DFT results

When Ba4GeP [P4/mmm] is calculated with r2SCAN, the density of states N(E) averaged over approximately E_F ± 0.2 eV is 0.629 states/eV per atom.
When TiV₂Sn [Ama2, #40] is calculated with revTPSS, the density of states N(E) averaged over approximately E_F ± 0.2 eV is 1.695 states/eV per atom.
We ran rVV10 on L12 TiPd3 [Pm-3m] (+2% biaxial strain in the (001) plane, other dimensions held) and found that its density of states N(E) averaged over approximately E_F ± 0.2 eV is 0.810 states/eV per atom, its average Fermi velocity is 1.736 10⁵ m/s, its total energy per atom referenced to zero strain is 12.60 meV/atom and its ⟨σ_∥⟩ (tension positive) is 6.967 GPa.
We ran vdW-DF-cx on MnRuAs₄ [P2/m, #10] and found that its density of states N(E) averaged over approximately E_F ± 0.2 eV is 0.319 states/eV per atom, its spin polarization near the Fermi level is -92.66 % and its maximum local spin moment is 1.071 μB.
We ran r2SCAN on Zr₂SSe₂Te [P3m1, #156] and found that its density of states N(E) averaged over approximately E_F ± 0.2 eV is 0.191 states/eV per atom.
When SrIrRhB₂ [I4̄m2, #119] is calculated with vdW-DF, the density of states N(E) averaged over approximately E_F ± 0.2 eV is 0.132 states/eV per atom.
We ran PBEsol on Ba2Co2OSe2F2 [I4/mmm] and found that its density of states N(E) averaged over approximately E_F ± 0.2 eV is 0.502 states/eV per atom, its spin polarization near the Fermi level is -45.50 %, its Voigt–Reuss–Hill shear modulus is 34.51 GPa, its aggregate Young's modulus Y (VRH) is 89.48 GPa, its C11 is 130.5 GPa and its C12 is 75.87 GPa.
When Ta₂WSi₂ [P4/mbm, #127] is calculated with mBEEF, the density of states N(E) averaged over approximately E_F ± 0.2 eV is 0.494 states/eV per atom.
We ran HSEsol+SOC on V₄NbC₄ [I4/m, #87] and found that its density of states N(E) averaged over approximately E_F ± 0.2 eV is 0.469 states/eV per atom.
We ran r2SCAN+SOC on TiAg [Pmma, #51] and found that its density of states N(E) averaged over approximately E_F ± 0.2 eV is 0.735 states/eV per atom, its maximum local spin moment is 0.998 μB and its maximum absolute m_orb over all atomic sites is 0.011 μB.
When Ag9Li [P4/mmm] is calculated with r2SCAN (remark: doubtful), the density of states N(E) averaged over approximately E_F ± 0.2 eV is 0.244 states/eV per atom.
We ran r2SCAN-L on Cd₄Pd₂GaAl [P6̄m2, #187] (on the lattice of Mg4Pd2GaAl) and found that its density of states N(E) averaged over approximately E_F ± 0.2 eV is 0.227 states/eV per atom.